DFT results

anhydrite (CaSO4) (space group Cmcm), (010) surface; r²SCAN+rVV10; surface energy: 0.6 J/m²
orthorhombic InOF (indium oxyfluoride) (space group Pmn21); HSE06 with spin-orbit coupling where it matters, at 300 K; density-of-states mass of the electrons in HSE06: 0.30 mₑ
orthorhombic RhSnTe (space group Pbca); DFT (r2SCAN); energy of formation: -0.5 eV per atom
orthorhombic yttrium tungstate, Co in an interstitial position; the study of a defect (r²SCAN, against HSE06's band edges); defect's formation energy in mid-gap, under the growth that favours it: 1.11 eV; interstitial's formation energy in mid-gap, from its element: 0.93 eV
orthorhombic MnAlGe (manganese aluminum germanide) (space group Imm2); DFT (r2SCAN); shear modulus: 67 GPa; Young's modulus: 159 GPa
monoclinic AgAlP2S6 (space group C2), (001) surface; r²SCAN+rVV10; surface energy: 0.1 J/m²
Ag4GaIr3(SO4)8 (space group P-1); r²SCANh; density: 5.11 g/cm³; energy above competing phases: 0 meV/atom
hexagonal Dy2InSe (space group P63/mmc); DFT (r2SCAN); energy of formation: -1.3 eV per atom